Computed values

Compound; Space group; Theory; Remark; Result
GeIr2LaSi; I4mm, no. 107; r2SCAN; -; "elastic constant (C11) 296 GPa; elastic constant (C12) 119 GPa; elastic constant (C13) 88.4 GPa; elastic constant (C33) 195 GPa; elastic constant (C44) 105 GPa; elastic constant (C66) 131 GPa"
K3O3SV; P2_1/m, no. 11; r2SCAN; -; "elastic constant (C11) 28.1 GPa; elastic constant (C12) 10.0 GPa; elastic constant (C13) 17.2 GPa; elastic constant (C22) 57.9 GPa; elastic constant (C23) 21.3 GPa; elastic constant (C33) 60.6 GPa"
AlRu6Zr5; Immm, no. 71; r2SCAN; -; "elastic constant (C44) 79.2 GPa; elastic constant (C55) 125 GPa; elastic constant (C66) 78.8 GPa"
LaPd2; Cmcm, no. 63; r2SCAN; -; "elastic constant (C44) 14.1 GPa; elastic constant (C55) 45.0 GPa; elastic constant (C66) 23.8 GPa"
Hf5Se4; I4/m, no. 87; r2SCAN; -; "elastic constant (C11) 136 GPa; elastic constant (C12) 61.5 GPa; elastic constant (C13) 73.5 GPa; elastic constant (C33) 174 GPa; elastic constant (C44) 69.9 GPa; elastic constant (C66) 47.1 GPa"
B2BaSe4; Cc, no. 9; r²SCAN+rVV10; -; elastic constant (C46) -3.4 GPa
BaIr2In5; Immm; r2SCAN; -; "elastic constant (C44) 27.2 GPa; elastic constant (C55) 28.7 GPa; elastic constant (C66) 44.5 GPa"
Co2O7Sc2; I4_1/a, no. 88; r²SCAN+U; -; "elastic constant (C11) 360 GPa; elastic constant (C12) 191 GPa; elastic constant (C13) 138 GPa; elastic constant (C33) 406 GPa; elastic constant (C44) 100 GPa; elastic constant (C66) 142 GPa"
LuPrSe3; Cmcm, no. 63; r²SCAN+rVV10; -; "elastic constant (C44) 23.6 GPa; elastic constant (C55) 33.4 GPa; elastic constant (C66) 50.2 GPa"
C5H10Cl2CuN4; P-1, no. 2; r²SCAN+rVV10; -; "elastic constant (C24) 2.0 GPa; elastic constant (C25) -0.2 GPa; elastic constant (C26) -1.0 GPa; elastic constant (C34) 7.0 GPa; elastic constant (C35) 2.2 GPa; elastic constant (C36) 0.7 GPa"
Al4Ni3Pt; P4/mmm, no. 123; r2SCAN; -; "elastic constant (C11) 216 GPa; elastic constant (C12) 161 GPa; elastic constant (C13) 169 GPa; elastic constant (C33) 222 GPa; elastic constant (C44) 120 GPa; elastic constant (C66) 119 GPa"
AlBaGaO4; C2, no. 5; r2SCAN; -; elastic constant (C46) 1.6 GPa
Sr8MgAu2; C2/m; r2SCAN; elastically unstable; elastic constant (C46) 0.8 GPa
Ba4O12V3Zr; C2, no. 5; r²SCAN+U; -; "elastic constant (C44) 44.1 GPa; elastic constant (C55) 44.4 GPa; elastic constant (C66) 75.2 GPa; elastic constant (C15) -1.6 GPa; elastic constant (C25) -5.5 GPa; elastic constant (C35) -0.3 GPa"
B2MnV; Amm2, no. 38; r2SCAN; -; "elastic constant (C44) 198 GPa; elastic constant (C55) 204 GPa; elastic constant (C66) 248 GPa"
CoMgO3; P-1, no. 2; r²SCAN+U; -; "elastic constant (C24) -6.4 GPa; elastic constant (C25) -1.6 GPa; elastic constant (C26) 5.0 GPa; elastic constant (C34) -2.7 GPa; elastic constant (C35) -4.2 GPa; elastic constant (C36) 1.5 GPa"
InMnPd4; C2/m, no. 12; r2SCAN; -; "elastic constant (C44) 79.8 GPa; elastic constant (C55) 43.8 GPa; elastic constant (C66) 70.3 GPa; elastic constant (C15) 9.1 GPa; elastic constant (C25) 6.9 GPa; elastic constant (C35) -9.9 GPa"
AlO6Ti2V; P1, no. 1; r²SCAN+U; -; "elastic constant (C45) -5.3 GPa; elastic constant (C46) -9.9 GPa; elastic constant (C56) 8.0 GPa"
BiF9Xe; P-1, no. 2; r²SCAN+rVV10; -; "elastic constant (C24) -0.6 GPa; elastic constant (C25) 1.3 GPa; elastic constant (C26) 1.1 GPa; elastic constant (C34) -1.1 GPa; elastic constant (C35) 4.2 GPa; elastic constant (C36) -1.8 GPa"
B2N4Nd3; Immm, no. 71; r2SCAN; -; "elastic constant (C11) 256 GPa; elastic constant (C12) 67.5 GPa; elastic constant (C13) 85.5 GPa; elastic constant (C22) 359 GPa; elastic constant (C23) 84.9 GPa; elastic constant (C33) 344 GPa"
AuCu2Pd; I4/mmm, no. 139; r2SCAN; -; "elastic constant (C11) 234 GPa; elastic constant (C12) 122 GPa; elastic constant (C13) 155 GPa; elastic constant (C33) 179 GPa; elastic constant (C44) 86.8 GPa; elastic constant (C66) 61.2 GPa"
La3Ag4Si4; Immm; r2SCAN; -; "elastic constant (C44) 29.3 GPa; elastic constant (C55) 48.1 GPa; elastic constant (C66) 57.3 GPa"
Mn2Ti Laves phase; -; r2SCAN; -; "elastic constant (C11) 215 GPa; elastic constant (C12) 19.4 GPa; elastic constant (C13) 23.9 GPa; elastic constant (C33) 222 GPa; elastic constant (C44) 86.7 GPa"
GeSb2Sr2; P2_1/c, no. 14; r²SCAN+rVV10; -; elastic constant (C46) -3.1 GPa